With r2SCAN+rVV10, we obtain for monoclinic Cs3Ca2NpSe6 (#12) an effective mass of electrons of 3.90 m_e.

With r2SCAN+U+rVV10, we obtain for orthorhombic Sr3VBr8 (#21) an effective mass of electrons of 3.30 m_e.

With r2SCAN+U, we obtain for monoclinic NaFeTi3O8 (#8) an effective mass of electrons of 9.70 m_e.

With r²SCAN, we obtain for monoclinic K2AmF7 (#15) an effective mass of electrons of 40.00 m_e.

With r2SCAN+U, we obtain for trigonal NaTlUCl6 (#163) an effective mass of electrons of 32.00 m_e.

Calculations on Rb2CdZn2Se4 (C2/m) with r2SCAN+rVV10 yield an effective mass of electrons of 0.21 m_e.

Calculations on monoclinic CsVOCl4 (#5) with r2SCAN+rVV10 yield an effective mass of electrons of 5.80 m_e.

Calculations on triclinic C7H7BrN2S (#2) with r2SCAN+rVV10 yield an effective mass of electrons of 3.80 m_e.